CaIrAs (P213), Ir-193 Moessbauer spectrometry
functional: DFT (r2SCAN)
quadrupole splitting (Ir): 3.41 mm/s
field gradient Vzz (Ir): 22.1 ×10²¹ V/m²
field gradient's asymmetry (Ir): 0.00

Sc3Au2In (P4/mmm), Au-197 Moessbauer spectrometry
functional: DFT (r2SCAN)
quadrupole splitting (Au): 0.35 mm/s
field gradient Vzz (Au): 3.32 ×10²¹ V/m²
field gradient's asymmetry (Au): 0.00